With PBEsol, we obtain for SnRb2Sb2 (space group Ibam, orthorhombic) (remark: doubtful) an average ε∞ of 8.327 and a directionally averaged long-wavelength refractive index of 2.886.
With PBEsol, we obtain for InTlF2 (space group Amm2, orthorhombic) (remark: doubtful) an average ε∞ of 5.754 and a directionally averaged long-wavelength refractive index of 2.399.
With PBEsol+D3(BJ), we obtain for fluorite-type SiO2 an average ε∞ of 4.367, a directionally averaged long-wavelength refractive index of 2.090 and a birefringence (ne − no) of 0.000. As measured, SiO2 (amorphous, vitreous silica) has a refractive index of 1.45. As measured, SiO2 (quartz (amethyst), P3121) has a size of the birefringence of 0.009 (single crystal). As measured, SiO2 (α-quartz, P3121) has an electronic permittivity of 2.4.
Calculations on ZnCdK2F6 (space group Fm-3m, cubic) with HLE16 yield an average ε∞ of 1.892, a directionally averaged long-wavelength refractive index of 1.376 and a birefringence (ne − no) of 0.000.
With PBEsol, we obtain for CaSnN2 (space group P4/nmm) (remark: doubtful) an average ε∞ of 7.041 and a directionally averaged long-wavelength refractive index of 2.654.
With r²SCAN, we obtain for Li3N (space group P6/mmm) (+2% biaxial strain in the (0001) plane, other dimensions held) an average ε∞ of 5.128 and a directionally averaged long-wavelength refractive index of 2.265. As measured, unstrained Li3N (P6/mmm) has a refractive index of 2.12 (at 589 nm).
Calculations on CuBSSe (space group Cc, monoclinic) with PBEsol (remark: doubtful) yield an average ε∞ of 9.293 and a directionally averaged long-wavelength refractive index of 3.048.
With AK13, we obtain for YInGaScN4 (space group Pm, monoclinic) an average ε∞ of 5.866 and a directionally averaged long-wavelength refractive index of 2.422.
With PBEsol, we obtain for TlNa2AsO4 (space group I-42m, tetragonal) an average ε∞ of 3.714, a directionally averaged long-wavelength refractive index of 1.927 and a birefringence (ne − no) of 0.009.
Calculations on Ga3In2P5 (space group Imm2, orthorhombic) with PBEsol (remark: doubtful) yield an average ε∞ of 11.05 and a directionally averaged long-wavelength refractive index of 3.325.
Calculations on Rb2K2ZnP2 (space group R-3m) with PBEsol (remark: doubtful) yield an average ε∞ of 4.817 and a directionally averaged long-wavelength refractive index of 2.195.
With r²SCAN, we obtain for C18H16N2S4 (space group P-1, triclinic) (remark: doubtful) an average ε∞ of 4.303 and a directionally averaged long-wavelength refractive index of 2.074.
With PBEsol, we obtain for Be2Zn2STe3 (space group R3m) (remark: doubtful) an average ε∞ of 7.785 and a directionally averaged long-wavelength refractive index of 2.790.
With PBEsol, we obtain for LuSiO (space group R-3m, rhombohedral) (remark: doubtful) an average ε∞ of 11.00 and a directionally averaged long-wavelength refractive index of 3.317.
With PBEsol, we obtain for Cu5PO4Te (space group P4/nmm, tetragonal) (remark: doubtful) an average ε∞ of 10.27 and a directionally averaged long-wavelength refractive index of 3.204.
With PBEsol, we obtain for Mg2Cd3SSe4 (space group Imm2) (remark: doubtful) an average ε∞ of 6.046 and a directionally averaged long-wavelength refractive index of 2.459.
Calculations on wurtzite CdS with PBEsol (remark: doubtful) yield an average ε∞ of 6.285 and a directionally averaged long-wavelength refractive index of 2.507. Experiment gives it an electronic permittivity of 5.4 (wurtzite) and a refractive index of 2.44 (single crystal, at 633 nm, light polarisation listed as parallel, [100] acoustic wave).
Calculations on CuPO3 (space group P4_2/mnm, tetragonal) with HLE16 yield an average ε∞ of 2.491, a directionally averaged long-wavelength refractive index of 1.578 and a birefringence (ne − no) of 0.131.
Calculations on Zn2Cd2S3Se (space group P3m1, trigonal) with PBEsol (remark: doubtful) yield an average ε∞ of 6.552 and a directionally averaged long-wavelength refractive index of 2.560.
Calculations on InNaAsH (space group P6_3mc, hexagonal) with EV93 yield an average ε∞ of 7.351 and a directionally averaged long-wavelength refractive index of 2.711.
With PBEsol, we obtain for Mg10N4SeS3 (space group P1, triclinic) (remark: doubtful) an average ε∞ of 5.913 and a directionally averaged long-wavelength refractive index of 2.432.
With PBEsol, we obtain for Sn3Si2GeN8 (space group Cm, monoclinic) (remark: doubtful) an average ε∞ of 7.040 and a directionally averaged long-wavelength refractive index of 2.653.
With r²SCAN, we obtain for USrBa2O6 (space group R-3, rhombohedral) an average ε∞ of 3.899, a directionally averaged long-wavelength refractive index of 1.974 and a birefringence (ne − no) of -0.026.
Calculations on Ga2PAs (space group Cm, monoclinic) (ε_biax = +3% in the (010) plane, all other strains zero) with r²SCAN (remark: doubtful) yield an average ε∞ of 11.10 and a directionally averaged long-wavelength refractive index of 3.331.